DFT results

GdHfH4 (P4/mmm); PBEsol with Hubbard-I f levels; theoretical gap in the Hubbard-I limit, where it is zero or a 4f level sets it 0.0 eV
Li2CeBr2Cl4 (C2/m); PBEsol with Hubbard-I f levels; theoretical gap in the Hubbard-I limit, where it is zero or a 4f level sets it 0.0 eV